CdHg2SeTe2 (P3m1), +3.6% shear strain between [1-100] and [11-20]
functional: HSE06
remark: doubtful: the gap is so narrow that the bands may be crossed or inverted
calculated direct band gap: 0.167 eV

GaNbO4 (C2/m), +1.5% biaxial strain in the (010) plane, other dimensions held
functional: PBEsol
calculated direct band gap: 3.786 eV

Mg5ZnO6 (P-3m1)
functional: HSE06@PBE
calculated direct band gap: 5.680 eV

wurtzite AlP (P63mc)
functional: GW (G₀W₀@PBE)
calculated direct band gap: 3.233 eV
observed: AlP (cubic, F-43m): smallest direct gap 3.6 eV (4.2 K, at Γ point)